Calculated properties

Task: estimate the r²SCAN+rVV10 result for Cs₂GeP₄Zn₃ in #21.
Answer: effective mass of electrons 0.28 m_0

Task: estimate the r²SCAN shifted to the HSE06 gap result for CrHfKS₄ in #6.
Answer: long-wavelength index of refraction 2.46, ε∞ 6.03, refractive index at 589 nm 2.76, zero-frequency electronic birefringence Δn(0) 0.358, birefringence at 589 nm 0.626 and energy at which direct absorption first reaches 1 per micrometre 2.41 eV

Task: estimate the r2SCAN result for ErGa in #63.
Answer: Re(ε) at 633 nm 2.4 and imaginary permittivity ε″ at 633 nm 15

Task: estimate the r2SCAN result for NRuZr₃ in #63.
Answer: reflectivity for light of wavelength 450 nm 50 %, reflectivity for light of wavelength 550 nm 50 %, reflectivity for light of wavelength 633 nm 54 % and reflectivity for light of wavelength 650 nm 54 %

Task: estimate the r²SCAN+rVV10 result for ordered TlIn₀.₅Ga₀.₅Br₃ in #148.
Answer: energy above hull (E_hull) 76 meV/atom, cohesive energy Ec 2.80 eV atom⁻¹, density 5.44 g/cc and spin-orbit-corrected formation energy per atom -0.832 eV atom⁻¹

Q: What does r2SCAN give for FrPdAtO6 in P312?
A: The atomic volume is 19.0 Å3/atom.

Task: estimate the r²SCAN+rVV10 result for Tl2ReBr6 in P-1.
Answer: atomic volume 30.2 Å3/atom

Q: What does r2SCAN give for GaHfNi₄ in #216?
A: The L* (CIELAB colour) is 78, the CIE 1976 a* coordinate is 1, the color parameter b* is -1 and the CIELAB chroma is 1.

Q: What does r2SCAN give for Mg₂NNi₆ in #225?
A: The wavelength at the reflectance minimum is 490 nm and the reflectance at the dip minimum is 41 %.

Task: estimate the r²SCAN+U+rVV10 result for CuF₂MnO₂ in #65.
Answer: theoretical band-gap energy 0.00 eV

Task: estimate the r²SCAN+rVV10 result for Pb₂Se₄Si in #14.
Answer: energy above hull (E_hull) 0.0 meV/atom, cohesive energy Ec 3.73 eV atom⁻¹, density 6.34 g/cc and spin-orbit-corrected formation energy per atom -0.553 eV atom⁻¹

Task: estimate the r²SCAN+rVV10 shifted to the HSE06 gap result for C₁₀H₇N₃S₂ in #11.
Answer: energy at which direct absorption first reaches 1 per micrometre 3.76 eV, theoretical excess of the optical onset over the energy gap 0.48 eV, energy at which direct absorption first reaches 10 per micrometre 4.42 eV, linear absorption coefficient (direct transitions, 589 nm) 0.00 per μm and photovoltaic efficiency limit of a 0.5 μm film from direct optical transitions 0.8 %

Q: What does r²SCAN+U+rVV10 give for TiVBr6 in P-31m?
A: The effective mass of electrons is 2.10 m_0.

Q: What does r2SCAN give for Pt₃V₂ in #139?
A: The atomic volume is 14.4 Å3/atom.

Q: What does r2SCAN give for Ga₆Gd₂Tc in #225?
A: The gallium 4s occupation number per atom is 1.0, the centre of gravity of the occupied Ga 4s states with respect to the Fermi energy is -6.56 eV, the gallium 4p occupation number per atom is 2.1 and the centre of gravity of the occupied Ga 4p states with respect to the Fermi energy is -3.32 eV.

Task: estimate the r2SCAN result for Cl₆GeLi₂Mg in #146.
Answer: hole effective mass in the ab plane 5.3 m_0 and effective mass of holes in the c direction 12 m_0